CrFe2Al in F-43m
functional: SCAN
heat of formation: -0.06 eV/atom

tetragonal Gd2O3 in #115
functional: r2SCAN
remark: doubtful: it includes the strain energy of another functional's geometry
heat of formation: -3.53 eV/atom
experiment: Gd2O3 (Ia-3): formation enthalpy = -433.9 kcal/mol (298 K, combustion calorimetry)

orthorhombic CoSiTa in #62
functional: PBEsol
heat of formation: -0.79 eV/atom

monoclinic BiCa2MnO6 in #12
functional: PBEsol
heat of formation: -2.10 eV/atom